Calculated properties

clean a-HfO$_{2}$ surface, reaction Hf(MeCp)2Me(OMe) → Hf(MeCp)2(OMe)* + Me* (Hf(MeCp)2Me(OMe) = methoxo(methyl)bis(methylcyclopentadienyl)hafnium), surface cell area 1.19 nm²
functional: r²SCAN+rVV10
remark: one patch of a glass that a learned potential made
d_Hf-O (new bond, product state): 2.00 Å
d_C-Hf (new bond, product state): 2.24 Å

H/O/TiN(111) with a full O layer on the next-layer N sites and an H:O ratio of 1:3, H sitting on O, reaction O-H* + Hf(OtBu)4 → O-Hf(OtBu)3* + tBuOH (Hf(OtBu)4 = tetrakis(tert-butoxo)hafnium), surface cell area 1.62 nm²
functional: r²SCAN+rVV10
d_Hf-O (new bond, product state): 1.99 Å

Si(100)(2×1) saturated with one OH/H pair per dimer (all OH on one side of the row), reaction O-H* + Hf(NEtMe)4 → O-Hf(NEtMe)3* + HNEtMe (Hf(NEtMe)4 = tetrakis(ethylmethylamido)hafnium), surface cell area 1.18 nm²
functional: r²SCAN+rVV10
d_Hf-O (new bond, product state): 1.98 Å

α-cristobalite SiO2(101) with 4.9 single silanols per nm², reaction O-H* + Hf(NEtMe)4 → O-Hf(NEtMe)3* + HNEtMe (Hf(NEtMe)4 = tetrakis(ethylmethylamido)hafnium), 1.63 nm² cell
functional: r²SCAN+rVV10
d_Hf-O (new bond, product state): 1.97 Å

OH-terminated 4H-SiC(0001) (one OH per surface Si atom), reaction O-H* + Hf(OtBu)4 → O-Hf(OtBu)3* + tBuOH (Hf(OtBu)4 = tetrakis(tert-butoxo)hafnium), surface cell area 1.80 nm²
functional: r²SCAN+rVV10
remark: on the hexagonally stacked one of this polytype's two terraces
d_Hf-O (new bond, product state): 2.05 Å

amorphous Si2N2O with 1.7 NH2, 3.4 OH and 3.4 NH per nm², reaction O-H* + Hf(MeCp)2Me(OMe) → O-Hf(MeCp)2Me* + MeOH (Hf(MeCp)2Me(OMe) = methoxo(methyl)bis(methylcyclopentadienyl)hafnium), 1.18 nm² cell
functional: r²SCAN+rVV10
remark: its edge-sharing tetrahedra may be unusually reactive; one patch of a glass that a learned potential made; the slab has a lower form
d_Hf-O (new bond, product state): 1.99 Å